[GGA-PBEsol] MnFe2Co3 (C2/m, No. 12) (remark: doubtful): DOS within ~0.2 eV of E_F = 1.062 states/eV per atom
[GGA-PBEsol] Mg2Zn3SSe4 (R3m, No. 160): lowest optical phonon frequency at Γ (imaginary shown as negative) = 34.81 cm-1
[vdW-DF3-opt2] Na3SbO4 (P-43n, No. 218): calculated lowest direct bandgap = 2.367 eV
[HSE06+D3] SeO2 (Pmc21, No. 26), +1.5% biaxial strain in the (100) plane, other dimensions held: strong optical absorption onset E_onset at 10 μm⁻¹ = 5.688 eV, reflectance at 589 nm = 9.519 %, refractive index at 589 nm = 1.892, Im(ñ) at 589 nm = 0.000, refractive index at 193 nm = 2.357, Im(ñ) at 193 nm = 0.877 [measured: unstrained SeO2 (P42/mbc): refractive index 1.76 (at 589 nm)]
[r2SCAN+D3(BJ)] CS2 (Cmce, No. 64), at 3 GPa: lattice constant a = 5.695 angstrom, lattice parameter b = 5.086 angstrom, c lattice constant = 8.566 angstrom, density = 2.038 g/cm³, average nearest-neighbor distance = 1.549 angstrom [measured: CS2 (phase not stated) at ambient pressure: density 1.5539 g/cm³ (157.5 K)]
[HSE06 hybrid DFT] La6Co2Pt (P-31m, No. 162): volume per atom = 34 Å3/atom
[GGA-PBEsol] TaPt6Ga (Amm2, No. 38): heat of formation = -0.6 eV/atom
[r2SCAN meta-GGA] YSc3Pd8Cu4 (Immm, No. 71), +1.5% uniaxial strain along [001]: longest Cu–neighbour distance in the first coordination sphere = 3.007 angstrom, mean transverse strain ε_trans = -0.498 %
[SevenNet-l3i5 (machine-learned potential)] Zr2Al3Ni (R-3m): heat of formation = -0.6 eV/atom
[GGA-PBEsol] CuAl2O4 spinel, +1% uniaxial strain along [111], other dimensions held: net magnetic moment μ = 0.1 μ_B/atom
[HSE06 hybrid DFT] Ba4PBiSe (I4mm, No. 107): density = 4.694 g/cm³, average nearest-neighbor distance = 3.132 angstrom, lattice constant a = 5.888 angstrom, c lattice constant = 17.72 angstrom, average Se-site bond length (5 nearest neighbors) = 3.024 angstrom
[N12] Ru2O3 (C2/m, No. 12), on the lattice of V2O3: DOS within ~0.2 eV of E_F = 0.521 states/eV per atom
[SevenNet-l3i5 (machine-learned potential)] Rh2CoAs (I4/mmm, No. 139): heat of formation = -0.1 eV/atom
[MS1] ReIr3 (P63/mmc, No. 194) (remark: doubtful): DOS within ~0.2 eV of E_F = 0.728 states/eV per atom
[r2SCAN meta-GGA] Si (C2/m, No. 12), +1.2% biaxial strain in the (010) plane (remark: doubtful: the k-points may have missed a band edge, or a crossing of bands): effective mass of electrons = 0.30 mₑ [measured: unstrained Si (phase not stated): electron mass 0.19 m_e (lowest value of the anisotropic mass)]
[GGA-PBEsol] Au4Ni3 (Cm, No. 8): net magnetic moment μ = 0.1 μ_B/atom
[GGA-PBEsol] Zr2VN3 (Immm, No. 71), +1% uniaxial strain along [100], other dimensions held: average nearest-neighbor distance = 2.188 angstrom, shortest Zr nearest-neighbour distance = 2.201 angstrom, longest Zr–neighbour distance in the first coordination sphere = 2.278 angstrom
[GGA-PBEsol] FeCo8 (I4/mmm, No. 139), -2% uniaxial strain along [100]: c lattice constant = 3.510 angstrom, density = 9.357 g/cm³, average nearest-neighbor distance = 2.398 angstrom, shortest Co nearest-neighbour distance = 2.384 angstrom, longest Co–neighbour distance in the first coordination sphere = 2.498 angstrom, mean transverse strain ε_trans = 0.594 %
[optB88-vdW] La3Pd4Pb4 (Immm, No. 71): DOS within ~0.4 eV of E_F = 0.624 states/eV per atom
[r2SCAN+D3(BJ)] PbZn2O3 (Immm, No. 71), at 2.5 GPa: volume per atom = 12 Å3/atom
[rVV10] NO2 (P-1), at 4.5 GPa (remark: doubtful): reciprocal of the direction-averaged inverse hole effective mass = 0.945 mₑ
[TM] TaNbW6 (Cmmm, No. 65) (remark: doubtful: it includes the strain energy of another functional's geometry): heat of formation = -0.1 eV/atom
[HSE06 hybrid DFT] Sr2RhCdN (P4/mmm, No. 123) (remark: doubtful: it includes the strain energy of another functional's geometry): heat of formation = -0.5 eV/atom
[OFR2] Y3Ni2Ag3 (P-62m, No. 189) (remark: doubtful: it includes the strain energy of another functional's geometry): heat of formation = -0.3 eV/atom